r2SCAN+rVV10 predicts that K2PtP in Cmcm has a density of 4.99 g/cm³, an energy above competing phases of 6 meV/atom, a cohesive energy of 3.45 eV/atom and a states at Fermi level of 0.28 per eV per atom.
PBEsol, from the optical spectrum gives Ca2Al3Si in R-3m (wavelength: 633, thickness: 10) a plasma energy of the free electrons of 4.91 eV.
r2SCAN meta-GGA predicts that orthorhombic cesium zinc gallium selenide (CsZnGaSe<sub>3</sub>) in Amm2, No. 38 has a net moment of 0.00 μB per atom.
r2SCAN+rVV10 predicts that Hf4C3Cl2 in P-3m1 has an energy of formation of -1.46 eV per atom.